DFT results

| Formula | Space group | System | Theory | Result |
|---|---|---|---|---|
| Nb5N6 | P63/mcm | (10-12) face | the study of adsorption in HSE06+D4 (starting from r2SCAN's structures) | adsorption energy of hydrogen from HSE06 with the D4 dispersion correction -0.88 eV; adsorption energy of sulfur from HSE06 with the D4 dispersion correction -2.16 eV; E_ads(H) − E_ads(S) (HSE06+D4) 1.28 eV |
| Ta2TcOs | Fm-3m | (110) face | the study of adsorption in HSE06+D4 (starting from r2SCAN's structures) | adsorption energy of hydrogen from HSE06 with the D4 dispersion correction -1.22 eV |
| Ba3NiO4 | R-3 | (0001) face | the study of adsorption in HSE06+D4 (starting from r2SCAN's structures) | adsorption energy of hydrogen from HSE06 with the D4 dispersion correction -1.10 eV |
| Zr3S4 | Cmmm | (201) face | the study of adsorption in HSE06+D4 (starting from r2SCAN's structures) | adsorption energy of hydrogen from HSE06 with the D4 dispersion correction -0.13 eV; energy of adsorption of OH from the D4-corrected HSE06 hybrid functional -1.42 eV; hydrogen adsorption energy minus OH adsorption energy from HSE06 with the D4 dispersion correction 1.28 eV |